Calculated properties

Q: What does rev-vdW-DF2 give for the TaN(10-11) surface reaction TaBr4* → TaBr3* + Br* (ε phase, N-terminated slab)?
A: The Ta-Br distance in the transition state (breaking bond) is 3.13 Å, the magnitude of the transition state's imaginary frequency (rigid slab) is 40 cm-1, the net Bader charge on the adsorbate in the transition state is -0.66 e and the zero-point correction to the forward barrier is -0.01 eV.